Task: estimate the DFT (r2SCAN) result for AlB2-type TiU<sub>2</sub>.
Answer: incompressibility 138 GPa

Q: What does DFT (r2SCAN) give for orthorhombic CuNi<sub>2</sub>Zr [Cmcm, orthorhombic]?
A: The incompressibility is 172 GPa.